{"formula": "am-InGaZnO4 with a surface OH concentration of 6.9 per nm²", "case": "surface Ga atom (bonded to 4 O; 2.1 Å below the adsorbate-free surface's top heavy atom) beside reacted GaMe3 (split into C2H6Ga (on O) and CH3 (on Ga)), coverage = 0.86/nm2", "xc": "PBEsol ΔSCF on r2SCAN+rVV10 geometries", "remark": "its lab check passed, but had no case like this; one small patch, and a learned potential made the glass; the surface is metastable, as it has a lower form; its calibration, in a metal, may not carry over; other products may be lower", "Ga 2p3/2 binding energy (referenced to the vacuum level of the adsorbate-free surface, calibrated to one measured line) [eV]": 1122.11}